Simulation summary

rev-vdW-DF2 run on surface-bound Al(CH3CH(CH2)CH3)I2 on Al3Sc (111), Al/Sc-terminated (remark: this method missed its lab check; some starts fell apart, so it may be short-lived) finished: ΔE_ads (negative for stable adsorption) = -2.45 eV, ΔEf [Al(s), CH4(g), HI(g), H2(g) reference] = -1.85 eV
r²SCAN on r²SCAN+rVV10 geometries run on bare a-InGaZnO4, I atom (in H2ISi; bonded to Si) of reacted SiH2I2 (split into H2ISi (on O) and I (on Zn)), θ = 0.86 nm⁻² (remark: one small patch, and a learned potential made the glass; other products may be lower) finished: net Bader charge of the iodine atom in the ground state = -0.57 e, Bader atomic charge q(I) in the core-hole final state, hole charge counted = 0.12 e, increase in the adsorbate's Bader electron population with the core hole (an overestimate of the charge transfer) = 0.16